Calculated properties

formula; symmetry; functional; bulk elastic modulus [GPa]
Ga2SnS; I-42d; PET-MAD-S 1.6 (machine-learned potential); 47
Ba2CuZnSn2; P-6m2, hexagonal; PBEsol; 42